compound & space group & case & method & remark & result \\
\hline
HfW & Pm-3m & - & DFT-LDA & - & density of states within about 0.2 eV of the Fermi energy 1.539 states/eV per atom; average v_F 5.123 10⁵ m/s \\
rock-salt hafnium nitride & - & (110) surface plane, 4.8 Å film & DFT-LDA & - & density of states within about 0.2 eV of the Fermi energy 0.661 states/eV per atom \\
TiTaRu2 & P4/mmm & (110) surface plane, 6.6 Å film & DFT-LDA & - & density of states within about 0.2 eV of the Fermi energy 0.773 states/eV per atom \\
iron & Fm-3m & (111) surface plane, 11.8 Å film & DFT-LDA & doubtful & density of states within about 0.2 eV of the Fermi energy 1.882 states/eV per atom \\
LiAg2Ga & Fm-3m & (110) surface plane, 8.8 Å film & DFT (PBE) & doubtful & density of states within about 0.2 eV of the Fermi energy 0.249 states/eV per atom \\
Hf2SSe2Te & Pm & sheet, 4 layers & rev-vdW-DF2 & doubtful & density of states within about 0.2 eV of the Fermi energy 0.093 states/eV per atom \\
silicon carbide & P63/mmc & (10-10) surface plane, 12.4 Å film & DFT (PBEsol) & - & density of states within about 0.2 eV of the Fermi energy 0.365 states/eV per atom \\
Ti2Ag & I4/mmm & (110) surface, 16.1 Å film & DFT (PBE) & - & density of states within about 0.2 eV of the Fermi energy 1.187 states/eV per atom \\
NaScPd2 & P4/mmm & - & DFT (PBE) & - & density of states within about 0.2 eV of the Fermi energy 0.356 states/eV per atom; average v_F 5.527 10⁵ m/s; Hill-averaged shear modulus G_H 21.97 GPa; modulus of elasticity (Hill average) 57.44 GPa; elastic stiffness constant C11 76.01 GPa; elastic stiffness constant C12 43.36 GPa \\
fcc ruthenium & - & - & WC & - & density of states within about 0.2 eV of the Fermi energy 1.106 states/eV per atom; average v_F 6.662 10⁵ m/s \\
Na6ZnGe2 & C2/m & (010) surface plane, 10.4 Å film & PBEsol+D3(BJ) & - & density of states within about 0.2 eV of the Fermi energy 0.209 states/eV per atom \\
delta-Ni2Al3 & - & - & DFT (PBEsol) & - & density of states within about 0.2 eV of the Fermi energy 0.266 states/eV per atom \\
L12 PdCu3 & Pm-3m & (111) surface plane, 4.3 Å film & DFT (PBE) & - & density of states within about 0.2 eV of the Fermi energy 0.445 states/eV per atom \\
NaAlGe & P4/nmm & - & DFT (PBE) & - & density of states within about 0.2 eV of the Fermi energy 0.141 states/eV per atom \\
NiCu3 & Pmmm & (110) surface, 8.3 Å film & DFT (PBE) & doubtful & density of states within about 0.2 eV of the Fermi energy 0.625 states/eV per atom \\
HfTiSSe3 & Pm & 2D sheet, 2 layers & DFT (PBE) & doubtful & density of states within about 0.2 eV of the Fermi energy 0.139 states/eV per atom \\